Computed values

O in the asymmetric 52.2° Σ75 (3 4̄ 0)/(2 1̄1 10) boundary of a bcc Mo bicrystal, lowest arrangement found, 2.69 solute atoms per nm² / DFT (r2SCAN) (remark: the solute changed the boundary's structure) / shortest O-Mo distance: 2.03 Å / mean Bader charge of the O solute atoms: -1.21 e / mean Voronoi volume of the O solute atoms: 11.4 Å³
intermetallic Mo₃Al (space group Pm3̄n), O bound to the Al vacancy, O next to 4 Mo / DFT (r2SCAN) / shortest O-Mo distance: 1.99 Å / distance of O from the nearest ideal Al site (a vacated one): 1.11 Å